Computed values

| Crystal | Symmetry | Functional | Result |
|---|---|---|---|
| BaCu(TeO3)2 | C2/c | r²SCAN+U | ⟨μ_spin(Cu)⟩ including induced moments 1 μ_B |
| NiCo2O6 | Cmce | r²SCAN+U+rVV10 | ⟨μ_spin(Co)⟩ including induced moments 1 μ_B |